DFT results

compound & symmetry & theory & remark & ΔE$_{f}$ [eV/atom] & expt. \\
\hline
orthorhombic ZrNb$_{2}$C$_{3}$ & #71 & HSE06 & doubtful: it includes the strain energy of another functional's geometry & -0.81 & - \\
rhombohedral YInSe$_{2}$ & #160 & r²SCAN & - & -1.50 & - \\
monazite-type anhydrous calcium sulfate & #14 & r²SCAN & - & -2.38 & CaSO4 (Cmcm): formation enthalpy -1432.7 kJ/mol (298 K) \\
tetragonal LaBiO$_{4}$ & #88 & PBEsol & - & -2.06 & - \\
monoclinic ZrTi$_{2}$WC$_{4}$ & #12 & HSE06 & - & -0.75 & - \\
Ti4Ni3Ag5Al4 & P-43m & vdW-DF2 & - & -0.19 & - \\
TaCr2S6 & P-31m & rev-vdW-DF2 & - & -0.88 & - \\
tetragonal Au$_{2}$LiPO$_{4}$ & #82 & HSE06 & doubtful: it includes the strain energy of another functional's geometry & -1.28 & - \\
D019 WCo3 & P63/mmc & PBEsol & - & -0.14 & - \\
Zr2Ni4ZnAl & P-3m1 & LDA & doubtful: it includes the strain energy of another functional's geometry & -0.56 & - \\
orthorhombic WPd$_{2}$Pt$_{6}$ & #71 & r²SCAN & - & -0.20 & - \\
Sc5Fe & C2/m & MS-PBEl & doubtful: it includes the strain energy of another functional's geometry & -0.01 & - \\